Ni2CuAl in I4/mmm (+0.5% biaxial strain in the (001) plane) was studied in r2SCAN, where its a equals 3.752 Å, its cell parameter along the c axis equals 6.407 Å, its mass per unit volume equals 7.654 g cm⁻³, its mean distance to the closest neighbouring atom equals 2.467 Å, its shortest bond length from Al to its first coordination sphere equals 2.467 Å and its distance from aluminum to the furthest atom in its first coordination sphere equals 2.653 Å. Within Stillinger-Weber (force field), zinc sulfide in #156 (biaxial ε∥ = +2%, (10-10) plane) is found to have a lowest q = 0 optical phonon frequency ν_opt (minus sign if imaginary) of 23.43 cm-1. Sr2Ca4P3At3 in #12 was studied in PBEsol (remark: doubtful), where its CBM effective mass equals 0.44 m_e. Within PBEsol, silver lead bromide (Ag2PbBr4) in #12 (biaxial ε∥ = -0.75%, (010) plane) (remark: without LO-TO splitting) is found to have a top zone-centre optical mode of 162 cm-1. zirconium indium tin nitride (Zr4InSnN2) in #187 was studied in vdW-DF3-opt2, where its formation energy equals -1.24 eV/atom. Fe5SiAs in #123 (biaxial ε∥ = -3%, (001) plane) was studied in PBEsol+SOC, where its density of states within about 0.2 eV of the Fermi energy equals 1.066 states/eV per atom, its highest spin magnetic moment among all atomic sites equals 2.023 μ_B and its maximum on-site orbital magnetic moment (absolute value) equals 0.056 μ_B. Within PET-OMAD-S (machine-learned potential), PbGe5SiC in #25 is found to have a transverse acoustic velocity vT in polycrystalline form of 2.482 km/s and an elastic Debye temperature θD of 299.0 K. Within HSE06, HfTa3CN3 in #38 (remark: doubtful: it includes the strain energy of another functional's geometry) is found to have a formation energy of -1.12 eV/atom.